## sapphire (aluminum(III) oxide), H$_{i}$–Ge$_{Al}$ center, charge 0
DFT (r2SCAN) results
remark: such values missed their lab check
initial-state E$_{B}$(defective) − E$_{B}$(pristine) for O 1s, averaged over 3 atoms 1.9 Å from the defect center: -0.26 eV
initial-state E$_{B}$(defective) − E$_{B}$(pristine) for O 1s, averaged over 3 atoms 2.6 Å from the defect center: 0.49 eV
initial-state E$_{B}$(defective) − E$_{B}$(pristine) for O 1s, averaged over 3 atoms 2.7 Å from the defect center: 0.06 eV
initial-state E$_{B}$(defective) − E$_{B}$(pristine) for O 1s, averaged over 2 atoms 4.2 Å from the defect center: -0.17 eV

## alpha-quartz silicon(IV) oxide (P3$_{2}$21), V$_{O}$–F$_{O}$ center, charge -1
DFT (r2SCAN) results
remark: such values missed their lab check
defect-induced change in the 1s binding energy of one oxygen atom 3.3 Å from the center of the defect (initial-state model, relative to the perfect crystal): -0.59 eV
defect-induced change in the 1s binding energy of one oxygen atom 4.0 Å from the center of the defect (initial-state model, relative to the perfect crystal): -0.63 eV
defect-induced change in the 1s binding energy of one oxygen atom 4.3 Å from the center of the defect (initial-state model, relative to the perfect crystal): -0.69 eV
initial-state ΔE$_{B}$(O 1s), defective minus perfect crystal, for a single atom 4.4 Å from the defect centre (lower signed value of 2 site types there): -0.81 eV
initial-state ΔE$_{B}$(O 1s) w.r.t. perfect crystal (one atom at r = 4.4 Å from defect center, higher-valued of 2 site types at this r): -0.65 eV
defect-induced change in the 1s binding energy of one oxygen atom 5.2 Å from the center of the defect (initial-state model, relative to the perfect crystal): -0.62 eV

## InGaZnO$_{4}$ (indium gallium zinc oxide) (P2/m), O$_{i}$–Mg$_{Zn}$ center, Ga and Zn ordered in rows, charge -2
DFT (r2SCAN) results
remark: such values missed their lab check
initial-state ΔE$_{B}$(O 1s), defective minus perfect crystal, for a single atom 3.1 Å from the defect centre (lower signed value of 2 site types there): -1.19 eV
initial-state ΔE$_{B}$(O 1s) w.r.t. perfect crystal (one atom at r = 3.1 Å from defect center, higher-valued of 2 site types at this r): -0.96 eV
defect-induced change in the 1s binding energy of one oxygen atom 3.4 Å from the center of the defect (initial-state model, relative to the perfect crystal): -1.38 eV

## ordered Hf$_{0.5}$Zr$_{0.5}$O$_{2}$ (Pc), Si$_{Hf}$–F$_{O}$ center, polar orthorhombic phase, Hf and Zr in alternate (001) planes, charge +1, on the O site with 2 Hf at 2.04 to 2.13 Å and 1 Zr at 2.17 Å
DFT (r2SCAN) results
remark: such values missed their lab check
initial-state ΔE$_{B}$(O 1s) w.r.t. perfect crystal (one atom at r = 3.0 Å from defect center, higher-valued of 2 site types at this r): 1.23 eV
defect-induced change in the 1s binding energy of one oxygen atom 3.3 Å from the center of the defect (initial-state model, relative to the perfect crystal): 0.12 eV
defect-induced change in the 1s binding energy of one oxygen atom 3.4 Å from the center of the defect (initial-state model, relative to the perfect crystal): 0.25 eV
defect-induced change in the 1s binding energy of one oxygen atom 3.9 Å from the center of the defect (initial-state model, relative to the perfect crystal): 0.02 eV
defect-induced change in the 1s binding energy of one oxygen atom 4.2 Å from the center of the defect (initial-state model, relative to the perfect crystal): 0.08 eV
defect-induced change in the 1s binding energy of one oxygen atom 4.5 Å from the center of the defect (initial-state model, relative to the perfect crystal): 0.00 eV